compound & theory & remark & log10 of an upper bound on the high-pressure rate constant in s⁻¹ (200 °C) & log10 of an upper bound on the high-pressure rate constant in s⁻¹ (300 °C) & log10 of an upper bound on the high-pressure rate constant in s⁻¹ (400 °C) \\
\hline
gas-phase reaction TeHMe → TeMe + H & a collision-limit estimate on r2SCAN-D4//PBE0-D3(BJ) & not checked against measurements; spin-orbit coupling is treated only roughly & -13.0 & -8.0 & -4.4 \\